Calculated properties

Within r2SCAN, near-interface Sn_Ga plus H in an a-Al₂O₃/a-InGa₃Zn₂O₈ stack (d_int = 0.7 Å (in a-InGa₃Zn₂O₈, from interface #1)) (remark: one site in one model; an unsure charge correction; not checked against measurements) is found to have an EB, positive when bound, relative to interstitial H 5.5 Å deep in amorphous InGa₃Zn₂O₈, EF = E_VBM of amorphous InGa₃Zn₂O₈ of -0.12 eV and a binding energy relative to interstitial H 5.5 Å into amorphous InGa₃Zn₂O₈, bound positive, midgap Fermi level of amorphous InGa₃Zn₂O₈ of -0.12 eV.